Computed values

| Compound | Space group | Case | Theory | Remark | net magnetic moment μ [μ_B/atom] |
|---|---|---|---|---|---|
| Pd₃Ni(100) | I4/mmm | film 3.8 angstroms in thickness | HSE03 | doubtful: the cells may be in different spin or electronic states, so their differences needn't come from the stated change | 0.51 |